Simulation summary

Task: estimate the r²SCAN result for K2ThSnSe2S2 (space group P2/m, monoclinic).
Answer: average nearest-neighbor distance around Se (CN = 6) 3.112 Å and average nearest-neighbor distance around S (CN = 6) 3.123 Å

Q: What does HSE06 give for Na2YBiSe4 (space group P2/m)?
A: The average nearest-neighbor distance around Se (CN = 6) is 2.978 Å.

Task: estimate the PBEsol result for MgPb4Se4S (space group Immm, orthorhombic).
Answer: average nearest-neighbor distance around Se (CN = 6) 2.999 Å

Task: estimate the r²SCAN result for Na2YScSe4 (space group P2/m, monoclinic).
Answer: average nearest-neighbor distance around Se (CN = 6) 2.902 Å